DFT results

At the rev-vdW-DF2 level, tetragonal tellurium tetraiodide in I4_1/amd, tetragonal (ε_[001] = +1.5%, uniaxial) shows a harmonic average of the effective mass of holes over crystal directions of 1.439 m_e, an elastic strain energy of 0.430 meV per atom and an axial stress under uniaxial loading (tensile positive) of 0.243 GPa.
According to PET-OMat-S (machine-learned potential), Ta2CoAl4 in Cm has an E_form of -0.19 eV/atom.